DFT results

Task: estimate the HSE06-D3(BJ)//r2SCAN+rVV10 result for the reaction Si-H* + BCl3 → Si-BCl2* + HCl (ligand exchange on a hydrogen-ended surface) on H-terminated Si(100)-(2×1) with one H per dimer atom (in-plane supercell area 1.18 nm²) (remark: not checked against measurements).
Answer: E_a (relative to the adsorbed state) 1.46 eV, energy of the transition state above the separated reactants 1.10 eV, energy barrier of the reverse surface reaction, from adsorbed products 0.87 eV and max(E_j − E_i) over all states i and later states j of the reaction path, including the desorbed state 1.46 eV

Q: What does ωB97M-V//r2SCAN+rVV10 give for the reaction O-AlMe2* → O-Al(CH2)* + CH4 (hydrogen transfer between ligands; following O-H* + AlMe3 → O-AlMe2* + CH4; the grafted Al is bonded to one O and one OH of the surface) on α-cristobalite SiO2(101) with 4.9 single silanols per nm² (1.63 nm² cell) (remark: not checked against measurements; a lower path may exist)?
A: The reaction barrier is 3.43 eV.